Simulation summary

r2SCAN+rVV10 run on MoO3(010) (α phase, bare surface), ligand transfer O* + COF2 → O-COF* + F*, which hands F to a top Mo atom (originally bonded to 6 O), lateral cell area of 1.29 nm² (remark: the slab may be too thin) finished: new F–Mo bond length in the product = 1.89 Å, new C–O bond length in the product = 1.33 Å
r2SCAN+rVV10 run on antipolar Pbca phase of Hf0.5Zr0.5O2 with 18.8% Ge substitution on the cation sublattice, stress-free, Hf13Zr13Ge6O64 SQS supercell, one configuration (remark: not checked against measurements) finished: min(apc, bpc, cpc) = 4.991 Å, intermediate-length cell edge in the pseudocubic setting = 5.051 Å, length of the longest pseudocubic cell edge = 5.158 Å
HSE06-D3(BJ)//r2SCAN+rVV10 run on hydroxylated m-HfO2(-111) with 2.3 terminal and 2.3 bridging OH groups per nm², reaction (O)2HfCl2* + H2O → (O)2HfCl(OH)* + HCl (co-reactant's ligand exchange; following O-H* + HfCl4 → O-HfCl3* + HCl and then O-H* + O-HfCl3* → (O)2HfCl2* + HCl; the grafted Hf is bonded to two O of the surface), 1.31 nm² slab cell (remark: not checked against measurements; the reference surface relaxed to a lower form) finished: adsorption energy before reaction (negative if bound) = -1.51 eV, energy of reaction between isolated reactants and isolated products = 0.52 eV, overall reaction energy at the best site found, separated reactants to separated products = 0.43 eV, reaction energy ΔE, separated reactants → adsorbed products (before desorption) = 0.39 eV, energy cost of desorbing the gaseous product from the surface = 0.12 eV
RPBE//rev-vdW-DF2 run on an adlayer of (CH3)3CN on N-terminated ε-TaN(10-11), 1.96 nm² cell (remark: not checked against measurements) finished: E_f/adsorbate (mean) at 3.6 per nm², gas references CH4, NH3 and H2 = 2.91 eV
ωB97X-D3(BJ) run on metathesis reaction NbCl5 + SiH(CH3)3 → NbHCl4 + SiCl(CH3)3 in the gas phase finished: length of the newly formed Nb–H bond in the first product = 1.70 Å, Mayer bond order (MBO) of the newly formed Nb–H bond in the first product = 0.95, Hirshfeld atomic charge of niobium in product 1 = 0.70 e, newly formed Si–Cl bond distance in product 2 = 2.08 Å, second-product Mayer bond order for the newly created Si–Cl bond = 1.09, Hirshfeld partial charge q(Si) in the second product = 0.39 e
RPBE//rev-vdW-DF2 run on CO(ads) layer on HfSi(210) (Si-term., b < c < a), simulation cell of 1.07 nm² in the surface plane (remark: not checked against measurements; a forced packing, past saturation) finished: E_ads per adsorbate at 15.0 nm⁻² (average, negative = bound) = -0.01 eV
HSE06 run on ZrO2 with the monoclinic P21/c structure and dual cation substitution by La (6.25%) and V (6.25%), stress-free, Zr28La2V2O64 SQS supercell, one configuration (remark: not checked against measurements) finished: tr(ε∞)/3 = 4.58
DD-r2SCAN run on InGaZnO4 [P2/m], V_In–Al_Zn complex, ordered cation sublattice, most stable configuration taken separately for each charge state (remark: the supercell may bias an open shell's anisotropy; not checked against measurements) finished: algebraically smallest eigenvalue of Pij, the elastic dipole tensor, in the -1 charge state with EF at the valence-band edge (positive if the crystal expands) = -8.2 eV, intermediate principal value of the elastic dipole tensor (positive = expansive) for charge state -1, Fermi level at the VBM = -4.3 eV, maximum eigenvalue of the elastic dipole tensor Pij for q = -1 and EF = E_VBM (positive = expansive) = -1.0 eV
HSE06 run on monoclinic ZrO2 [P21/c], Sn_Zr, ground-state structure at each charge state q (remark: the supercell may bias an open shell's anisotropy; not checked against measurements) finished: ΔE_form at ε_vol = -1.5% (hydrostatic), q = +1, EF at VBM = 13 meV, ΔE_form at ε_vol = +1.5% (hydrostatic), q = +1, EF at VBM = -30 meV, formation energy at -2% (001) biaxial strain relative to the unstrained crystal, charge state +1, Fermi level at the valence band maximum = -121 meV, formation energy at +2% (001) biaxial strain relative to the unstrained crystal, charge state +1, Fermi level at the valence band maximum = 20 meV, ΔE^f (q = +1, EF = Ev, σ ∥ [100], ε = -1%) = -8 meV, ΔE^f (q = +1, EF = Ev, σ ∥ [100], ε = +1%) = 3 meV
B3LYP-D4/C-PCM with no outer waters run on [Fe(C6H5O)(H2O)5]²⁺ complex in water, octahedral, sextet, ligand bound by 1 phenolic O; ligand, in any protonation state: phenolate (remark: a ligand is largely a radical, so the oxidation state is only formal) finished: bond length r(O-H) at the H bearing the most positive charge = 0.972 Å, vibrational ZPE = 567.2 kJ mol⁻¹, iron coordination number (CN) = 6
LAK on r2SCAN geometries run on amorphous InGaZnO_x (In/Ga/Zn molar ratio 4/2/3), O atom (bonded to 2 In and 2 Ga at 1.84 to 2.43 Å), melt-quench model no. 5, without defects (remark: such values missed their lab check; a learned potential made the glass) finished: NQCC C_Q for ¹⁷O = -2.45 MHz
r2SCAN with spin–orbit coupling run on CuAu-type MgIn (remark: not checked against measurements) finished: λe-ph = 0.494, λtr (∥ a) = 0.435, λtr along the c axis = 0.449, Allen-Dynes logarithmic average phonon frequency = 10.6 meV